First-principles data

Formula  Symmetry  Case  Theory  Remark  Theoretical energy gap [eV]
Ca2Mn2SbAsH2  P21/m  2 + 2 superlattice  SCAN+rVV10  not the ground state  0.00